Simulation summary

| Formula | Space group | Functional | Computed band gap [eV] |
|---|---|---|---|
| CsAgHfTe₃ | Cmcm | HSE06 | 0.4 |